We ran r²SCAN+rVV10 on fluorite-type SrCl₂ (Fm3̄m) and found that its ρ_calc is 3.14 g/cm3, its signed distance to the hull of all other phases (positive above) is 9 meV atom⁻¹ and its E_coh per atom is 4.45 eV/atom. In experiments on it, the density is 3.052 g/cm³ (fluorite, 300 K, X-ray density) and the cohesive energy is 4.375 eV per atom (298 K).
When Ba2NdMoO6 (P-1) is calculated with r²SCAN+U, the ρ_calc is 6.47 g/cm3 and the signed distance to the hull of all other phases (positive above) is 4 meV atom⁻¹.
When orthorhombic CNSeI (Pnma) is calculated with r²SCAN+D4, the ρ_calc is 3.64 g/cm3 and the signed distance to the hull of all other phases (positive above) is 490 meV atom⁻¹.
We ran r2SCAN on monoclinic KB₂PO₆ (P2₁) and found that its ρ_calc is 2.91 g/cm3 and its E_coh per atom is 5.83 eV/atom.